DFT results

orthorhombic NiSnO2Cl2 [#25], atomically thin sheet, layer number N = 1 by LDA → formation energy from the elements -1.10 eV/atom
melonite (nickel ditelluride) by SevenNet-l3i5 (machine-learned potential) → formation energy from the elements -0.24 eV/atom; vs experimental value: formation enthalpy -21 kcal/mol (298 K)
GaAl3N4 [Pm] by optB88-vdW (remark: doubtful: it includes the strain energy of another functional's geometry) → formation energy from the elements -1.42 eV/atom
monoclinic HfGe3O8 [#10] by LDA (remark: doubtful: it includes the strain energy of another functional's geometry) → formation energy from the elements -2.48 eV/atom
Ta2AsP [Imm2] by GGA-PBEsol → formation energy from the elements -0.80 eV/atom
hexagonal NbSiC2 [#186] by GGA-PBEsol → formation energy from the elements 0.12 eV/atom
monoclinic MgP2SnS6 [#5], atomically thin sheet, layer number N = 1 by rev-vdW-DF2 → formation energy from the elements -0.59 eV/atom
cubic Li2ZnGe [#216] by GGA-PBEsol → formation energy from the elements -0.33 eV/atom
tetragonal LaCuOSe (lanthanum copper oxyselenide) [#129] by GGA-PBEsol → formation energy from the elements -2.05 eV/atom
HgTe [F-43m] by r2SCAN+D3(BJ) (remark: doubtful: it includes the strain energy of another functional's geometry) → formation energy from the elements -0.20 eV/atom; vs experimental value: formation enthalpy -7.6 kcal/mol (298 K)
orthorhombic ordered RuCl1.5Br1.5 [#38] by rVV10 → formation energy from the elements -0.66 eV/atom
rhombohedral BiSbSe3 [#160], atomically thin sheet, layer number N = 1 by LDA → formation energy from the elements -0.26 eV/atom
rhombohedral ordered Ge2Sn0.5Si0.5N4 [#160] by GGA-PBE → formation energy from the elements 0.06 eV/atom
hexagonal WRuSi [#189] by GGA-PBE → formation energy from the elements -0.23 eV/atom
monoclinic ordered In0.8Ga0.2P0.4Sb0.6 [#8] by PET-OMAD-S (machine-learned potential) → formation energy from the elements -0.12 eV/atom
Si2CGe [Pmn21] by r²SCAN (remark: doubtful: it includes the strain energy of another functional's geometry) → formation energy from the elements 0.16 eV/atom
tetragonal NbNiAl2 [#119] by PET-OMat-S (machine-learned potential) → formation energy from the elements -0.28 eV/atom
InSb (indium antimonide) by GGA-PBE → formation energy from the elements -0.12 eV/atom; vs experimental value: formation enthalpy -7.44 kcal/mol (298 K)
Al6P5N [P31m] by PBEsol+D3 (remark: doubtful: it includes the strain energy of another functional's geometry) → formation energy from the elements -0.67 eV/atom
hexagonal Ta6In5 [#194] by r²SCAN (remark: doubtful: it includes the strain energy of another functional's geometry) → formation energy from the elements 0.11 eV/atom
monoclinic Sc5InN6 [#12] by PET-MAD-S 1.6 (machine-learned potential) → formation energy from the elements -1.84 eV/atom
orthorhombic Al2B2PN3 [#44] by PET-OMat-S (machine-learned potential) (remark: doubtful: it includes the strain energy of another functional's geometry) → formation energy from the elements -0.68 eV/atom
monoclinic YSc4AlIn2N8 [#6] by GGA-PBEsol → formation energy from the elements -1.32 eV/atom
tetragonal TiNbO4 [#119] by WC → formation energy from the elements -2.91 eV/atom